## bare TiN(100) modified by 2:1 O-for-N replacement (5.6/nm²), recoil ejection of TiO from the surface, outward-normal kick to the whole TiO group incl. shared ligands, 3 Ti-N, 2 Ti-O and 1 O-Ti bonds to the surface, Ti 1.77 Å below the highest atom, 0.71 nm² cell, 0 K, one trajectory, 13.95 eV recoil
r2SCAN molecular dynamics results
out-of-plane translational kinetic energy of the TiO group at time 75.96 fs: 4.09 eV
out-of-plane translational kinetic energy of the TiO group at time 91.12 fs: 3.54 eV
out-of-plane translational kinetic energy of the TiO group at time 107.36 fs: 3.07 eV
out-of-plane translational kinetic energy of the TiO group at time 123.4 fs: 2.70 eV
out-of-plane translational kinetic energy of the TiO group at time 142.74 fs: 2.38 eV
out-of-plane translational kinetic energy of the TiO group at time 161.24 fs: 2.25 eV